compound, case, method, remark, segregation energy from the same sort of site in bulk NiAl (negative if bound) at the most stable site [eV]
W substituting for Al at the Σ5 (310)[001] symmetric tilt grain boundary in CsCl-type NiAl, 1.29 solute atoms per nm², DFT-r2SCAN, not checked against measurements, -0.41